Computed values

Calculations on CH3C(CH)CH3(a) → CH3C(C)CH3(a) + H(a) on the Mo(110) facet with RPBE//rev-vdW-DF2 (remark: not checked against measurements) yield a reaction energy with each species adsorbed separately of -0.51 eV.
Calculations on the reaction Ru(EtCp)(dmpd)* → Ru(cyclo[C(CH2CH2)CHCHCHCH])(dmpd)* + H* on Ru(10-11) (dmpd: 2,4-dimethylpentadienyl) with r2SCAN+rVV10//rev-vdW-DF2 (remark: this method puts whole depositions too far uphill) yield a reaction energy with each species adsorbed separately of -3.84 eV.
With HSE06-D3(BJ)//r2SCAN+rVV10, we obtain for the reaction [C2H3O2]* + MoOF4 → F* + [C2H3O2]MoOF3 at a full inhibitor layer of acetic acid (bound by AcOH + OH* → C2H3O2* + H2O; 3.4 per nm²) on a-SiO2 (4.1 OH/nm²) (1.45 nm² periodic slab model) (remark: not checked against measurements; one patch of a glass that a learned potential made; the slab has a lower form) a reaction energy from the separated reactants to the adsorbed products of -1.06 eV and an energy of the separated products relative to the separated reactants of -0.17 eV.